Simulation summary

1. Nb2C [P-3m1]: PET-OMAD isochore slope dP/dT at room temperature computed with a machine-learned force field 2.73 MPa/K